Calculated properties

DFT-r2SCAN predicts that an O atom (bonded to 2 In, 1 Ga and 1 Zn; 3.10 Å from the defect) at an O vacancy holding one H (charge +1; as H on metal; the missing O was bonded to 2 In and 1 Ga; nearest metals Ga at 1.9 Å, In at 2.1 Å, In at 2.7 Å, In at 3.5 Å and In at 3.6 Å) in amorphous InGaZnO4 (remark: such values missed their lab check; a learned potential made the glass) has a nuclear quadrupole coupling constant C_Q of ¹⁷O of 2.14 MHz and a quadrupolar asymmetry parameter ηQ of 0.49.